Relaxed structures from a DFT study of these cases:
- MoCl5 adsorbed on a full inhibitor layer of butanethiol (bound by BuSH → C4H9S* + H*; 4.4 per nm²) on bare NiSi(010), in the setting Pnma, whose b is the shortest axis
- the reaction [C4H9S]* + MoCl5 → Cl* + [C4H9S]MoCl4 at a full inhibitor layer of butanethiol (bound by BuSH → C4H9S* + H*; 4.4 per nm²) on bare NiSi(010), in the setting Pnma, whose b is the shortest axis
- the reaction MoCl5 → MoCl4* + Cl* at a full inhibitor layer of butanethiol (bound by BuSH → C4H9S* + H*; 4.4 per nm²) on bare NiSi(010), in the setting Pnma, whose b is the shortest axis
- MoCl5 adsorbed on a full inhibitor layer of butanethiol (bound by BuSH → C4H9S* + H*; 4.4 per nm²), less one molecule per cell, on bare NiSi(010), in the setting Pnma, whose b is the shortest axis
- the reaction MoCl5 → MoCl4* + Cl* at a full inhibitor layer of butanethiol (bound by BuSH → C4H9S* + H*; 4.4 per nm²), less one molecule per cell, on bare NiSi(010), in the setting Pnma, whose b is the shortest axis

They can include metastable forms and reference structures, such as a clean host or a free molecule. Learned potentials proposed many of the starting structures, and made any amorphous part.

A slab (C16ClH41Ni40S4Si40), relaxed in r2SCAN+rVV10 with the first 32 atoms held:
142
Lattice="10.1792 0 0 0 11.0949 0 0 0 30" pbc="T T F"
Si 4.181 0.468 6
Si 9.271 0.468 6
Si 1.636 2.305 6
Si 6.726 2.305 6
Ni 5.048 3.819 6
Ni 10.138 3.819 6
Ni 2.503 4.502 6
Ni 7.593 4.502 6
Si 4.181 6.016 6
Si 9.271 6.016 6
Si 1.636 7.853 6
Si 6.726 7.853 6
Ni 5.048 9.367 6
Ni 10.138 9.367 6
Ni 2.503 10.049 6
Ni 7.593 10.049 6
Ni 2.586 1.045 7.674
Ni 7.676 1.045 7.674
Ni 0.041 1.728 7.674
Ni 5.131 1.728 7.674
Si 3.453 3.242 7.674
Si 8.543 3.242 7.674
Si 0.908 5.079 7.674
Si 5.998 5.079 7.674
Ni 2.586 6.593 7.674
Ni 7.676 6.593 7.674
Ni 0.041 7.276 7.674
Ni 5.131 7.276 7.674
Si 3.453 8.79 7.674
Si 8.543 8.79 7.674
Si 0.908 10.626 7.674
Si 5.998 10.626 7.674
Si 4.171 0.478 9.336
Si 9.284 0.464 9.327
Si 1.642 2.314 9.349
Si 6.685 2.337 9.295
Ni 7.572 4.518 9.323
Si 4.195 5.992 9.32
Si 9.254 6.029 9.335
Si 6.741 7.845 9.335
Si 1.628 7.86 9.319
Ni 5.035 9.367 9.349
Ni 2.503 10.059 9.337
Ni 5.025 3.816 9.375
Ni 10.127 3.829 9.395
Ni 2.507 4.495 9.387
Ni 10.121 9.366 9.361
Ni 7.575 10.029 9.357
Ni 7.627 1.019 10.879
Si 0.959 10.688 10.947
Si 8.493 3.193 10.965
Si 0.898 5.178 10.993
Ni 2.619 6.612 10.959
Ni 0.009 7.288 11.044
Ni 5.181 7.253 10.971
Si 3.44 8.746 11
Si 8.503 8.757 11.046
Ni 2.611 1.102 11.071
Ni 0.078 1.738 11.066
Ni 5.086 1.706 11.052
Si 3.484 3.253 11.109
Si 6.027 5.088 11.06
Ni 7.694 6.572 11.058
Si 5.901 10.628 11.054
Si 9.201 0.393 12.454
Si 6.691 2.331 12.483
Ni 10.059 3.855 12.457
Ni 2.437 4.584 12.477
Ni 10.121 9.421 12.505
Ni 7.494 10.054 12.514
Si 4.141 6.038 12.63
Si 1.578 7.819 12.588
Ni 4.945 9.315 12.604
Ni 2.407 9.978 12.563
Si 4.095 0.37 12.737
Si 1.64 2.461 12.715
Ni 5.062 3.922 12.722
Ni 7.618 4.359 12.72
Si 9.261 5.972 12.712
Si 6.722 7.939 12.668
H 8.86 3.79 13.565
H 1.643 7.188 13.919
S 7.676 0.668 14.027
H 6.97 7.272 13.965
H 4.287 1.012 14.08
H 1.87 1.9 14.079
S 4.255 7.766 14.155
S 1.014 10.384 14.253
S 6.22 4.663 14.522
Cl 9.393 6.591 14.745
H 6.445 2.391 15.254
H 1.626 8.406 15.501
H 9.31 0.4 15.745
H 8.022 9.352 15.666
C 8.218 0.391 15.78
C 6.527 3.352 15.757
H 5.892 7.089 15.811
C 4.874 7.483 15.847
C 1.194 9.371 15.765
H 7.557 3.478 16.107
H 3.972 5.575 16.202
H 0.188 9.192 16.151
H 6.569 10.176 16.198
H 4.895 8.492 16.273
C 7.661 10.176 16.295
H 7.872 1.247 16.358
H 3.078 10.189 16.38
H 4.523 3.323 16.517
H 2.9 6.928 16.488
C 3.93 6.583 16.624
C 2.055 10.119 16.771
H 1.7 0.057 16.872
C 5.544 3.379 16.912
H 5.632 1.274 17.35
H 5.627 4.327 17.45
H 8.11 7.781 17.622
C 8.057 9.943 17.751
C 5.777 2.223 17.882
H 9.14 10.075 17.853
H 2.293 8.382 18.014
C 4.256 6.549 18.114
C 2.057 9.441 18.138
H 6.822 2.235 18.216
H 6.576 8.427 18.202
C 7.659 8.559 18.244
H 5.271 6.168 18.264
H 7.598 10.715 18.379
H 3.223 4.685 18.499
H 4.263 7.57 18.509
H 1.047 9.476 18.56
H 4.056 10.067 18.696
H 3.81 2.255 18.787
H 2.245 6.118 18.792
C 3.252 5.705 18.887
C 4.858 2.278 19.093
C 3.041 10.084 19.104
H 2.783 0.034 19.289
H 7.974 8.395 19.276
H 5.016 3.198 19.661
H 5.027 1.434 19.765
H 3.496 5.654 19.95
H 3.059 9.568 20.066

A molecule (C4Cl4H9MoS, net moment 1 μB), relaxed in r2SCAN+rVV10:
19
C4Cl4H9MoS
C -0.493 -2.56 1.098
C -0.063 -1.295 0.37
C -1.132 -0.799 -0.594
C -0.736 0.441 -1.385
S -0.65 1.92 -0.313
H 0.28 -2.903 1.786
H -1.403 -2.39 1.677
H -0.695 -3.37 0.393
H 0.865 -1.473 -0.181
H 0.163 -0.509 1.098
H -1.357 -1.583 -1.327
H -2.065 -0.61 -0.052
H -1.508 0.703 -2.113
H 0.213 0.315 -1.9
Mo 1.389 2.685 0.193
Cl 0.297 4.284 1.463
Cl 2.482 1.071 -1.07
Cl 2.136 4.281 -1.211
Cl 2.277 1.792 2.066

A slab (C16Cl5H40MoNi40S4Si40, net moment 2.2 μB), relaxed in r2SCAN+rVV10 with the first 32 atoms held:
146
Lattice="10.1792 0 0 0 11.0949 0 0 0 27.5" pbc="T T F"
Si 4.181 0.468 6
Si 9.271 0.468 6
Si 1.636 2.305 6
Si 6.726 2.305 6
Ni 5.048 3.819 6
Ni 10.138 3.819 6
Ni 2.503 4.502 6
Ni 7.593 4.502 6
Si 4.181 6.016 6
Si 9.271 6.016 6
Si 1.636 7.853 6
Si 6.726 7.853 6
Ni 5.048 9.367 6
Ni 10.138 9.367 6
Ni 2.503 10.049 6
Ni 7.593 10.049 6
Ni 2.586 1.045 7.674
Ni 7.676 1.045 7.674
Ni 0.041 1.728 7.674
Ni 5.131 1.728 7.674
Si 3.453 3.242 7.674
Si 8.543 3.242 7.674
Si 0.908 5.079 7.674
Si 5.998 5.079 7.674
Ni 2.586 6.593 7.674
Ni 7.676 6.593 7.674
Ni 0.041 7.276 7.674
Ni 5.131 7.276 7.674
Si 3.453 8.79 7.674
Si 8.543 8.79 7.674
Si 0.908 10.626 7.674
Si 5.998 10.626 7.674
Si 4.19 0.454 9.324
Si 9.29 0.475 9.347
Si 1.611 2.321 9.315
Si 6.714 2.339 9.316
Ni 2.495 4.515 9.344
Si 4.192 6.003 9.318
Si 9.276 6.015 9.332
Si 1.635 7.866 9.322
Si 6.739 7.889 9.305
Ni 5.028 9.363 9.333
Ni 10.114 9.359 9.327
Ni 2.486 10.044 9.342
Ni 5.041 3.833 9.406
Ni 10.118 3.816 9.367
Ni 7.595 4.506 9.37
Ni 7.584 10.054 9.365
Ni 2.575 1.029 10.918
Ni 7.657 1.049 10.917
Ni 5.154 7.295 10.948
Ni 5.1 1.699 11.041
Si 3.436 3.242 11.028
Si 0.943 5.117 11.003
Ni 2.625 6.639 10.991
Ni 7.694 6.638 10.97
Ni 0.054 7.303 11.013
Si 3.424 8.798 11.048
Si 0.889 10.578 10.996
Si 5.963 10.607 11.03
Ni 0.076 1.677 11.119
Si 8.567 3.211 11.092
Si 6.032 5.144 11.078
Si 8.562 8.817 11.078
Si 9.265 5.848 12.48
Si 4.124 0.365 12.577
Si 1.796 2.37 12.604
Si 6.693 2.369 12.557
Ni 0.041 3.768 12.591
Ni 4.994 3.88 12.552
Ni 2.479 4.587 12.57
Si 1.592 7.857 12.636
Si 6.719 7.96 12.604
Ni 2.374 10.054 12.625
Ni 7.504 10.099 12.554
Si 9.243 0.45 12.668
Ni 7.547 4.438 12.661
Si 4.179 6.054 12.673
Ni 4.942 9.348 12.672
Ni 10.049 9.397 12.761
H 6.88 7.142 13.81
H 2.431 1.905 13.868
H 9.714 6.285 13.911
H 1.603 7.264 13.991
S 7.574 0.909 14.087
S 0.946 10.899 14.147
S 4.282 7.794 14.191
S 1.18 4.541 14.471
Cl 9.107 8.368 14.712
H 4.213 3.912 14.857
Cl 7.441 4.973 14.883
H 2.222 2.67 15.609
H 3.598 5.388 15.602
H 6.263 7.967 15.555
C 2.253 3.748 15.749
C 3.663 4.305 15.731
C 7.958 1.472 15.812
H 9.026 1.696 15.803
Mo 9.564 6.04 15.796
C 5.231 7.678 15.758
H 7.43 2.423 15.917
H 1.313 9.36 15.926
C 0.85 10.348 15.888
H 5.231 6.634 16.07
H 9.977 10.216 16.127
H 5.047 2.025 16.296
H 4.579 9.62 16.431
H 2.557 0.365 16.598
H 1.753 3.991 16.686
H 8.023 10.575 16.655
C 1.497 0.235 16.842
H 1.021 1.219 16.761
Cl 1.348 6.915 16.787
C 4.563 8.58 16.786
H 6.493 0.306 16.877
C 7.577 0.458 16.87
H 5.422 4.468 16.94
H 3.513 8.294 16.89
C 4.444 3.98 17.001
C 4.635 2.484 17.202
Cl 9.579 4.142 17.208
H 3.687 1.989 17.416
Cl 8.235 7.05 17.436
H 3.926 4.413 17.863
H 5.312 2.271 18.031
C 5.26 8.48 18.142
H 6.275 8.873 18.059
C 8.048 0.962 18.236
H 9.124 1.155 18.188
C 1.34 10.8 18.269
H 7.59 1.935 18.439
H 5.369 7.425 18.41
H 1.909 9.873 18.367
H 0.294 10.52 18.427
H 4.34 10.261 18.976
H 2.821 0.971 19.235
H 1.19 1.64 19.24
C 4.498 9.21 19.236
H 8.176 10.097 19.162
C 1.764 0.713 19.327
H 3.518 8.757 19.4
C 7.739 11.079 19.359
H 6.662 10.944 19.474
H 5.041 9.179 20.182
H 1.61 0.314 20.331
H 8.134 0.345 20.31

A slab (C16Cl5H40MoNi40S4Si40, net moment 2.3 μB), relaxed in r2SCAN+rVV10 with the first 32 atoms held:
146
Lattice="10.1792 0 0 0 11.0949 0 0 0 27.5" pbc="T T F"
Si 4.181 0.468 6
Si 9.271 0.468 6
Si 1.636 2.305 6
Si 6.726 2.305 6
Ni 5.048 3.819 6
Ni 10.138 3.819 6
Ni 2.503 4.502 6
Ni 7.593 4.502 6
Si 4.181 6.016 6
Si 9.271 6.016 6
Si 1.636 7.853 6
Si 6.726 7.853 6
Ni 5.048 9.367 6
Ni 10.138 9.367 6
Ni 2.503 10.049 6
Ni 7.593 10.049 6
Ni 2.586 1.045 7.674
Ni 7.676 1.045 7.674
Ni 0.041 1.728 7.674
Ni 5.131 1.728 7.674
Si 3.453 3.242 7.674
Si 8.543 3.242 7.674
Si 0.908 5.079 7.674
Si 5.998 5.079 7.674
Ni 2.586 6.593 7.674
Ni 7.676 6.593 7.674
Ni 0.041 7.276 7.674
Ni 5.131 7.276 7.674
Si 3.453 8.79 7.674
Si 8.543 8.79 7.674
Si 0.908 10.626 7.674
Si 5.998 10.626 7.674
Si 4.192 0.455 9.325
Si 9.29 0.476 9.349
Si 1.609 2.319 9.316
Si 6.714 2.337 9.318
Ni 2.495 4.514 9.346
Si 4.192 6.002 9.318
Si 9.27 6.017 9.332
Si 1.635 7.869 9.321
Si 6.741 7.888 9.308
Ni 5.029 9.363 9.334
Ni 10.114 9.361 9.329
Ni 2.487 10.045 9.341
Ni 5.042 3.832 9.405
Ni 10.116 3.817 9.367
Ni 7.593 4.506 9.37
Ni 7.584 10.055 9.366
Ni 2.577 1.026 10.917
Ni 7.657 1.051 10.923
Ni 5.156 7.292 10.947
Ni 5.103 1.697 11.045
Si 3.436 3.235 11.025
Si 0.937 5.121 10.999
Ni 2.623 6.64 10.988
Ni 7.691 6.642 10.981
Ni 0.053 7.306 11.009
Si 3.423 8.8 11.047
Si 0.891 10.578 11.002
Si 5.967 10.607 11.029
Ni 0.075 1.678 11.12
Si 8.565 3.216 11.093
Si 6.037 5.137 11.081
Si 8.565 8.822 11.083
Si 9.266 5.854 12.484
Si 4.128 0.363 12.581
Si 1.792 2.365 12.601
Si 6.7 2.369 12.565
Ni 0.039 3.77 12.59
Ni 4.995 3.866 12.551
Ni 2.47 4.58 12.558
Si 4.178 6.024 12.649
Si 1.59 7.862 12.633
Si 6.724 7.962 12.618
Ni 2.377 10.056 12.633
Ni 7.504 10.1 12.556
Si 9.233 0.456 12.666
Ni 7.549 4.441 12.672
Ni 4.947 9.345 12.666
Ni 10.053 9.412 12.772
H 6.896 7.158 13.832
H 2.431 1.913 13.867
H 9.722 6.301 13.908
H 1.596 7.257 13.982
S 7.586 0.924 14.107
S 4.282 7.753 14.136
S 0.973 10.897 14.175
S 1.175 4.534 14.465
Cl 9.119 8.389 14.719
H 4.191 3.665 14.793
Cl 7.468 4.988 14.898
H 3.697 5.238 15.411
H 2.127 2.641 15.649
C 3.69 4.171 15.64
C 2.244 3.72 15.734
H 6.166 7.602 15.654
C 8.014 1.487 15.823
H 9.081 1.718 15.783
Mo 9.59 6.064 15.804
C 5.084 7.663 15.773
H 1.297 9.269 15.885
C 0.925 10.295 15.904
H 7.48 2.431 15.954
H 4.964 9.795 15.966
H 10.058 10.248 16.199
H 4.723 6.752 16.251
H 4.985 1.881 16.372
H 2.755 0.164 16.534
C 4.64 8.909 16.526
H 3.546 8.925 16.556
H 8.068 10.563 16.601
H 1.803 4.044 16.676
Cl 1.421 6.913 16.747
H 5.477 4.359 16.798
C 1.713 0.075 16.859
C 7.673 0.453 16.877
H 1.292 1.087 16.885
C 4.484 3.916 16.917
H 6.588 0.337 16.951
C 4.613 2.436 17.242
Cl 9.61 4.187 17.235
Cl 8.26 7.093 17.444
H 3.649 2.007 17.515
H 4.001 4.443 17.748
H 6.282 9.016 17.916
C 5.191 8.961 17.95
H 9.329 1.032 18.118
H 5.299 2.264 18.074
C 8.248 0.89 18.225
H 2.13 9.572 18.245
C 1.639 10.55 18.259
H 4.842 9.898 18.401
H 7.849 1.876 18.486
H 5.239 6.857 18.488
H 0.59 10.345 18.497
H 3.681 7.638 18.788
C 4.764 7.783 18.817
H 8.332 9.989 19.079
H 3.313 0.492 19.18
C 2.244 0.337 19.341
C 7.963 10.985 19.337
H 1.766 1.32 19.363
H 6.89 10.9 19.523
H 5.057 7.942 19.856
H 8.44 0.199 20.268
H 2.121 10.977 20.325

A slab (C16H40Ni40S4Si40), relaxed in r2SCAN+rVV10 with the first 32 atoms held:
140
Lattice="10.1792 0 0 0 11.0949 0 0 0 27.5" pbc="T T F"
Si 4.181 0.468 6
Si 9.271 0.468 6
Si 1.636 2.305 6
Si 6.726 2.305 6
Ni 5.048 3.819 6
Ni 10.138 3.819 6
Ni 2.503 4.502 6
Ni 7.593 4.502 6
Si 4.181 6.016 6
Si 9.271 6.016 6
Si 1.636 7.853 6
Si 6.726 7.853 6
Ni 5.048 9.367 6
Ni 10.138 9.367 6
Ni 2.503 10.049 6
Ni 7.593 10.049 6
Ni 2.586 1.045 7.674
Ni 7.676 1.045 7.674
Ni 0.041 1.728 7.674
Ni 5.131 1.728 7.674
Si 3.453 3.242 7.674
Si 8.543 3.242 7.674
Si 0.908 5.079 7.674
Si 5.998 5.079 7.674
Ni 2.586 6.593 7.674
Ni 7.676 6.593 7.674
Ni 0.041 7.276 7.674
Ni 5.131 7.276 7.674
Si 3.453 8.79 7.674
Si 8.543 8.79 7.674
Si 0.908 10.626 7.674
Si 5.998 10.626 7.674
Si 4.191 0.467 9.334
Si 9.276 0.479 9.35
Si 1.63 2.309 9.327
Si 6.69 2.329 9.313
Si 4.176 6.006 9.313
Si 9.278 6.001 9.32
Si 1.646 7.871 9.322
Si 6.727 7.881 9.303
Ni 5.022 9.363 9.327
Ni 2.5 10.049 9.336
Ni 5.018 3.822 9.397
Ni 10.136 3.817 9.355
Ni 2.489 4.498 9.371
Ni 7.588 4.495 9.388
Ni 10.126 9.374 9.351
Ni 7.574 10.051 9.363
Ni 7.605 1.044 10.925
Ni 2.607 1.036 10.974
Si 8.597 3.188 11.036
Si 0.899 5.142 11.028
Si 5.97 5.174 11.012
Ni 2.619 6.619 10.985
Ni 7.688 6.62 10.952
Ni 0.048 7.294 10.985
Ni 5.144 7.293 10.964
Si 8.545 8.766 11.027
Si 0.946 10.645 10.989
Si 5.929 10.581 11.035
Ni 0.093 1.722 11.098
Ni 5.103 1.68 11.094
Si 3.424 3.206 11.058
Si 3.436 8.794 11.057
Ni 7.554 4.506 12.417
Si 9.142 0.437 12.518
Ni 5.015 3.889 12.522
Ni 7.492 10.035 12.48
Si 4.154 0.301 12.628
Si 6.743 2.431 12.586
Ni 10.155 3.861 12.627
Ni 2.463 4.532 12.581
Si 9.216 5.99 12.609
Si 1.557 7.867 12.586
Si 6.769 7.91 12.609
Ni 10.077 9.449 12.575
Si 1.687 2.355 12.655
Si 4.147 6.02 12.672
Ni 4.97 9.278 12.713
Ni 2.409 10.022 12.658
H 1.613 7.208 13.907
H 7.074 7.214 13.88
H 2.011 1.732 13.96
H 9.321 6.641 13.952
S 7.714 1.071 14.151
S 4.29 7.68 14.285
S 0.981 10.265 14.387
S 1.202 4.593 14.457
H 3.958 3.407 14.805
H 9.27 2.466 15.327
H 6.076 6.392 15.322
H 6.611 8.919 15.375
H 1.632 8.185 15.472
C 8.371 1.932 15.648
H 1.791 2.55 15.682
C 3.558 3.829 15.739
H 3.738 4.906 15.675
C 5.396 7.175 15.666
C 2.056 3.605 15.769
C 1.249 9.146 15.816
H 7.608 2.663 15.931
H 4.721 1.322 15.99
C 6.15 8.38 16.209
H 9.252 0.098 16.312
H 0.266 8.979 16.268
H 3.142 10.033 16.272
H 4.729 6.747 16.418
C 8.64 0.904 16.734
H 1.627 3.992 16.699
H 7.958 7.338 16.714
H 5.436 9.073 16.671
C 2.207 9.8 16.794
C 4.343 1.721 16.938
C 4.329 3.244 16.92
H 5.359 3.617 16.863
H 7.692 0.452 17.047
H 3.342 1.315 17.083
H 1.79 10.759 17.125
C 7.23 7.987 17.216
H 7.775 8.892 17.506
H 0.149 1.896 17.616
H 4.974 1.337 17.743
H 2.985 8.001 17.675
C 9.361 1.495 17.941
H 3.916 3.626 17.861
C 2.493 8.923 18.008
H 6.205 6.349 18.221
H 8.791 2.344 18.334
C 6.689 7.299 18.463
H 1.547 8.614 18.467
H 4.314 9.94 18.608
H 10.129 10.693 18.658
C 9.566 0.456 19.036
H 5.947 7.927 18.964
C 3.357 9.635 19.041
H 7.487 7.087 19.177
H 8.608 0.083 19.406
H 2.863 10.54 19.404
H 10.115 0.867 19.885
H 3.567 8.998 19.902

A slab (C16Cl5H40MoNi40S4Si40, net moment 2.6 μB), relaxed in r2SCAN+rVV10 with the first 32 atoms held:
146
Lattice="10.1792 0 0 0 11.0949 0 0 0 27.5" pbc="T T F"
Si 4.181 0.468 6
Si 9.271 0.468 6
Si 1.636 2.305 6
Si 6.726 2.305 6
Ni 5.048 3.819 6
Ni 10.138 3.819 6
Ni 2.503 4.502 6
Ni 7.593 4.502 6
Si 4.181 6.016 6
Si 9.271 6.016 6
Si 1.636 7.853 6
Si 6.726 7.853 6
Ni 5.048 9.367 6
Ni 10.138 9.367 6
Ni 2.503 10.049 6
Ni 7.593 10.049 6
Ni 2.586 1.045 7.674
Ni 7.676 1.045 7.674
Ni 0.041 1.728 7.674
Ni 5.131 1.728 7.674
Si 3.453 3.242 7.674
Si 8.543 3.242 7.674
Si 0.908 5.079 7.674
Si 5.998 5.079 7.674
Ni 2.586 6.593 7.674
Ni 7.676 6.593 7.674
Ni 0.041 7.276 7.674
Ni 5.131 7.276 7.674
Si 3.453 8.79 7.674
Si 8.543 8.79 7.674
Si 0.908 10.626 7.674
Si 5.998 10.626 7.674
Si 4.208 0.442 9.324
Si 9.277 0.47 9.337
Si 1.617 2.334 9.306
Si 6.704 2.344 9.312
Si 4.182 5.996 9.318
Si 9.272 6.019 9.332
Si 1.633 7.859 9.327
Si 6.742 7.872 9.315
Ni 5.036 9.354 9.344
Ni 10.12 9.365 9.327
Ni 2.493 10.037 9.346
Ni 7.576 10.049 9.343
Ni 5.034 3.832 9.411
Ni 10.118 3.829 9.363
Ni 2.49 4.512 9.354
Ni 7.585 4.51 9.363
Ni 2.594 1.028 10.897
Ni 7.632 1.037 10.917
Ni 5.142 7.273 10.942
Si 3.441 3.235 11.046
Si 0.91 5.132 11.019
Ni 2.603 6.624 11.006
Ni 7.708 6.634 10.998
Ni 0.042 7.317 11.015
Si 3.433 8.77 11.038
Si 8.537 8.822 11.045
Si 0.895 10.627 10.985
Ni 0.067 1.723 11.072
Ni 5.109 1.68 11.057
Si 8.555 3.24 11.079
Si 6.038 5.136 11.093
Si 6.005 10.549 11.075
Si 4.148 0.316 12.562
Si 9.167 0.509 12.569
Si 1.746 2.352 12.57
Si 6.706 2.395 12.557
Ni 0.011 3.795 12.59
Ni 4.993 3.886 12.576
Ni 2.457 4.561 12.581
Si 9.277 5.926 12.587
Si 6.67 7.835 12.629
Si 1.552 7.865 12.644
Ni 2.405 10.03 12.597
Ni 7.57 4.459 12.674
Si 4.142 6.049 12.686
Ni 4.947 9.288 12.689
Ni 10.064 9.505 12.697
Ni 7.498 9.991 12.68
H 2.294 1.806 13.828
H 6.761 6.99 13.828
H 9.584 6.474 13.987
H 1.528 7.286 14.01
S 7.597 0.977 14.102
S 4.217 7.75 14.235
S 1.115 10.684 14.257
Cl 8.622 8.858 14.406
S 1.193 4.352 14.506
H 4.146 3.269 14.718
Cl 7.563 4.784 14.962
H 3.796 4.855 15.405
C 3.717 3.783 15.6
H 6.218 7.627 15.601
H 2.037 2.369 15.65
C 2.247 3.435 15.738
H 1.99 9.002 15.712
C 8.019 1.488 15.834
H 9.04 1.869 15.789
C 5.154 7.478 15.793
C 1.205 9.75 15.823
Mo 9.736 5.627 15.949
H 7.354 2.33 16.034
H 0.261 9.225 15.968
H 5.002 6.434 16.075
H 4.793 1.35 16.296
H 4.703 9.461 16.514
H 8.485 10.607 16.58
H 1.863 3.788 16.694
H 5.56 3.788 16.677
C 7.835 0.356 16.826
C 4.536 3.438 16.842
Cl 1.56 6.537 16.829
H 6.806 11.077 16.777
H 0.848 0.511 16.868
C 4.614 8.421 16.856
H 2.515 11.051 16.923
H 3.55 8.222 17.006
C 1.476 10.71 16.97
C 4.536 1.952 17.176
Cl 8.509 7.182 17.196
H 3.554 1.628 17.523
Cl 9.608 3.948 17.543
H 4.147 4.011 17.69
H 5.254 1.72 17.965
H 6.379 8.598 18.076
C 8.143 0.856 18.24
C 5.351 8.248 18.182
H 9.207 1.097 18.304
H 0.141 9.753 18.349
C 1.193 10.056 18.319
H 7.619 1.801 18.417
H 5.422 7.181 18.42
H 1.764 9.127 18.399
H 4.493 10.036 19.059
H 8.218 9.964 19.123
C 4.654 8.985 19.316
H 6.681 10.796 19.34
C 7.762 10.94 19.31
H 0.944 0.815 19.427
H 2.572 0.146 19.501
H 3.677 8.545 19.531
C 1.513 10.978 19.486
H 5.246 8.954 20.232
H 8.081 0.182 20.297
H 1.278 10.504 20.441

A slab (C16Cl5H40MoNi40S4Si40, net moment 2.6 μB), relaxed in r2SCAN+rVV10 with the first 32 atoms held:
146
Lattice="10.1792 0 0 0 11.0949 0 0 0 27.5" pbc="T T F"
Si 4.181 0.468 6
Si 9.271 0.468 6
Si 1.636 2.305 6
Si 6.726 2.305 6
Ni 5.048 3.819 6
Ni 10.138 3.819 6
Ni 2.503 4.502 6
Ni 7.593 4.502 6
Si 4.181 6.016 6
Si 9.271 6.016 6
Si 1.636 7.853 6
Si 6.726 7.853 6
Ni 5.048 9.367 6
Ni 10.138 9.367 6
Ni 2.503 10.049 6
Ni 7.593 10.049 6
Ni 2.586 1.045 7.674
Ni 7.676 1.045 7.674
Ni 0.041 1.728 7.674
Ni 5.131 1.728 7.674
Si 3.453 3.242 7.674
Si 8.543 3.242 7.674
Si 0.908 5.079 7.674
Si 5.998 5.079 7.674
Ni 2.586 6.593 7.674
Ni 7.676 6.593 7.674
Ni 0.041 7.276 7.674
Ni 5.131 7.276 7.674
Si 3.453 8.79 7.674
Si 8.543 8.79 7.674
Si 0.908 10.626 7.674
Si 5.998 10.626 7.674
Si 4.208 0.446 9.326
Si 9.276 0.476 9.341
Si 1.614 2.332 9.308
Si 6.707 2.336 9.319
Si 4.183 5.991 9.315
Si 9.268 6.018 9.33
Si 1.632 7.863 9.323
Si 6.742 7.874 9.313
Ni 5.036 9.357 9.345
Ni 10.119 9.367 9.325
Ni 2.494 10.04 9.344
Ni 7.575 10.054 9.343
Ni 5.037 3.829 9.411
Ni 10.116 3.828 9.363
Ni 2.49 4.511 9.356
Ni 7.585 4.507 9.365
Ni 2.593 1.028 10.899
Ni 7.638 1.037 10.934
Ni 5.141 7.273 10.934
Si 3.444 3.231 11.044
Si 0.905 5.134 11.016
Ni 2.603 6.624 10.998
Ni 7.705 6.636 10.998
Ni 0.04 7.318 11.008
Si 3.428 8.773 11.036
Si 8.534 8.823 11.04
Si 0.893 10.626 10.982
Ni 0.066 1.721 11.083
Ni 5.114 1.679 11.061
Si 8.556 3.242 11.085
Si 6.041 5.132 11.094
Si 6.01 10.553 11.077
Si 4.146 0.317 12.564
Si 9.177 0.51 12.595
Si 1.75 2.355 12.573
Si 6.712 2.393 12.574
Ni 0.014 3.798 12.595
Ni 4.996 3.878 12.575
Ni 2.454 4.563 12.571
Si 9.276 5.928 12.584
Si 6.671 7.837 12.63
Si 1.552 7.865 12.634
Ni 2.398 10.034 12.599
Ni 7.57 4.46 12.683
Si 4.147 6.033 12.666
Ni 4.948 9.289 12.68
Ni 10.061 9.495 12.69
Ni 7.505 9.991 12.681
H 2.315 1.822 13.831
H 6.754 6.988 13.826
H 9.588 6.475 13.981
H 1.523 7.281 13.998
S 7.615 0.987 14.135
S 4.214 7.736 14.19
S 1.08 10.715 14.236
Cl 8.624 8.84 14.403
S 1.196 4.378 14.503
H 4.18 3.344 14.738
Cl 7.582 4.798 14.973
H 3.782 4.931 15.396
H 2.083 2.408 15.637
C 3.727 3.861 15.606
H 6.166 7.467 15.617
C 2.265 3.478 15.733
H 1.782 8.938 15.672
H 9.126 1.82 15.79
C 5.089 7.525 15.781
C 1.152 9.814 15.823
C 8.086 1.496 15.859
Mo 9.748 5.67 15.963
H 7.475 2.376 16.066
H 0.15 9.459 16.065
H 4.954 9.638 16.134
H 4.738 6.581 16.199
H 4.897 1.48 16.328
C 4.686 8.707 16.65
H 8.411 10.57 16.558
H 1.869 3.813 16.691
H 5.552 3.939 16.713
H 2.731 10.978 16.707
Cl 1.58 6.596 16.83
H 3.599 8.698 16.76
H 6.807 0.103 16.88
C 7.867 0.375 16.857
H 1.131 0.589 16.894
C 4.539 3.553 16.862
C 1.682 10.735 16.908
C 4.587 2.07 17.199
Cl 8.491 7.2 17.227
H 3.608 1.704 17.512
Cl 9.644 3.99 17.556
H 4.113 4.114 17.701
H 6.41 8.802 17.937
H 5.288 1.867 18.012
C 5.33 8.675 18.034
H 9.398 1.019 18.222
C 8.323 0.814 18.25
H 2.074 9.145 18.314
C 1.539 10.098 18.29
H 5.535 6.54 18.374
H 7.849 1.767 18.509
H 0.486 9.846 18.452
H 4.957 9.545 18.587
H 3.959 7.195 18.846
C 5.032 7.402 18.817
H 8.413 9.886 19.042
H 3.106 0.123 19.292
C 8.016 10.866 19.316
H 1.515 0.878 19.387
C 2.038 11.013 19.399
H 6.939 10.755 19.457
H 5.39 7.487 19.844
H 8.451 0.056 20.275
H 1.884 10.561 20.38
